DFT results

According to HSE06 hybrid DFT, the (C$_{B}$–Mg$_{B}$) defect complex in BN (space group #216) (charge +1, spin 1/2, about Cs symmetry, nucleus: C with 4 N at 1.44 to 1.52 Å, part of the defect, 4.3 Å from the atom with the most spin) has an isotropic ¹³C hyperfine coupling constant of -0.36 MHz, a dipolar ¹³C hyperfine coupling constant T (A∥ = a$_{iso}$ + 2T) of 0.30 MHz, an integrated spin magnetization in the atom's Voronoi volume of 0.001 electrons and a local p-channel spin population (PAW-sphere projection) of 0.001 electrons.
At the PBEsol on HSE06 geometries level, the (As$_{C}$–C$_{i}$) defect complex in C (space group #227) (charge +2, spin 1/2, about Cs symmetry, nucleus: C with 4 C at 1.48 to 1.58 Å, 2.2 Å from the atom with the most spin, mean of 2 alike) shows an isotropic ¹³C hyperfine coupling constant of 23.4 MHz, a dipolar ¹³C hyperfine coupling constant T (A∥ = a$_{iso}$ + 2T) of 2.31 MHz and an integrated spin magnetization in the atom's Voronoi volume of 0.019 electrons.
According to PBEsol on HSE06 geometries, the (Al$_{Si}$–Mg$_{Si}$) defect complex in 4H-SiC (4H polytype, charge 0, spin 3/2, on the hexagonal site of Si and the quasi-cubic site of Si, about Cs symmetry, nucleus: C with 3 Si at 1.86 to 1.87 Å and 1 Mg at 2.12 Å, 3.53 Å from the atom with the most spin) has an isotropic ¹³C hyperfine coupling constant of 8.04 MHz, a dipolar ¹³C hyperfine coupling constant T (A∥ = a$_{iso}$ + 2T) of 10.6 MHz and an integrated spin magnetization in the atom's Voronoi volume of 0.368 electrons.
According to HSE06 hybrid DFT, the (C$_{O}$–Y$_{Hf}$) defect complex in monoclinic HfO$_2$ (charge +2, spin 1/2, on the O site with 3 Hf at a mean 2.08 Å, about C1 symmetry, nucleus: C with 2 O at 1.37 to 1.41 Å, 2 Hf at 2.30 to 2.52 Å and 1 Y at 2.66 Å, part of the defect and with the most spin) has an isotropic ¹³C hyperfine coupling constant of 82.9 MHz, a dipolar ¹³C hyperfine coupling constant T (A∥ = a$_{iso}$ + 2T) of 59.3 MHz, an integrated spin magnetization in the atom's Voronoi volume of 0.542 electrons, a spin-up minus spin-down s occupation in the atom's PAW sphere of 0.021 electrons and a local p-channel spin population (PAW-sphere projection) of 0.293 electrons.
At the HSE06 hybrid DFT level, the (Al$_{Hf}$–C$_{O}$) defect complex in ordered Hf$_{0.5}$Zr$_{0.5}$O$_2$ (space group #7) (polar orthorhombic phase, Hf and Zr in alternate (001) planes, charge 0, spin 1/2, on the O site with 2 Hf and 1 Zr at a mean 2.11 Å, about C1 symmetry, nucleus: C with 1 O at 1.47 Å, 1 Al at 1.93 Å and 1 Zr at 2.31 Å, part of the defect and with the most spin) shows an isotropic ¹³C hyperfine coupling constant of 81.9 MHz, a dipolar ¹³C hyperfine coupling constant T (A∥ = a$_{iso}$ + 2T) of 67.4 MHz, an integrated spin magnetization in the atom's Voronoi volume of 0.753 electrons, a spin-up minus spin-down s occupation in the atom's PAW sphere of 0.024 electrons and a local p-channel spin population (PAW-sphere projection) of 0.364 electrons.
According to PBEsol on HSE06 geometries, C on As's site next to a vacancy of As in zinc-blende GaAs (space group F-43m) (charge +1, spin 1/2, about Cs symmetry, nucleus: C with 4 Ga at 1.98 to 2.08 Å, part of the defect, 6.28 Å from the atom with the most spin) (remark: this charge is never the stable one) has an isotropic ¹³C hyperfine coupling constant of 2.71 MHz, a dipolar ¹³C hyperfine coupling constant T (A∥ = a$_{iso}$ + 2T) of 0.29 MHz and an integrated spin magnetization in the atom's Voronoi volume of 0.002 electrons.
According to PBEsol on HSE06 geometries, C on O's site next to La on Al's site in alpha-Al2O3 (space group R-3c) (charge +1, spin 1/2, about C1 symmetry, nucleus: C with 1 O at 1.45 Å, 3 Al at 1.94 to 2.26 Å and 1 La at 2.38 Å, part of the defect and with the most spin) (remark: this charge is never the stable one) has an isotropic ¹³C hyperfine coupling constant of 42.5 MHz, a dipolar ¹³C hyperfine coupling constant T (A∥ = a$_{iso}$ + 2T) of 56.3 MHz and an integrated spin magnetization in the atom's Voronoi volume of 0.542 electrons.
At the r2SCAN on HSE06 geometries level, the (C$_{N}$–O$_{N}$) defect complex in sinoite (Si$_2$N$_2$O) (charge +1, spin 1/2, about C1 symmetry, nucleus: C with 3 Si at 1.79 to 1.82 Å, part of the defect and with the most spin) (remark: in a test radical the isotropic part was over 25% off the all-electron value) shows an isotropic ¹³C hyperfine coupling constant of 112 MHz and a dipolar ¹³C hyperfine coupling constant T (A∥ = a$_{iso}$ + 2T) of 67.8 MHz.